Calculations on Au2HgCl3I in P1 with GGA-PBEsol (remark: doubtful: it relaxed to a cell whose proportions differ from the given one's by over 8%) yield a ΔE_f of -0.3 eV atom⁻¹. Calculations on triclinic Hg4Zn4Se5S3 in P1 with vdW-DF3-opt1 yield a ΔE_f of -0.4 eV atom⁻¹. Calculations on cubic barium hexafluoropalladate(IV) (BaPdF6) in Fm-3m with GLLB-SC (remark: doubtful) yield a m_e* of 1.21 mₑ. With GGA-PBEsol, we obtain for tetragonal Mg2Sc2Ni in I4/mmm a softest optical mode frequency at q = 0 (negative if unstable) of 117.9 cm⁻¹. With GGA-PBEsol, we obtain for monoclinic dipotassium cyanamide (K2CN2) in C2/m a softest optical mode frequency at q = 0 (negative if unstable) of 87.42 cm⁻¹, an average ε_∞ of 2.780 and a directionally averaged long-wavelength refractive index of 1.667. With GGA-PBEsol, we obtain for orthorhombic Mn5Si in Cmmm (at a pressure of 6 GPa) a cell volume per atom of 10 Å^3/atom. Calculations on Mg3SSe2 in Immm with HSE yield a calculated electronic band gap of 2.9 eV. With r²SCAN, we obtain for Mo3WO12 in P1 (+3% biaxial strain in the (001) plane) a cell volume per atom of 13 Å^3/atom.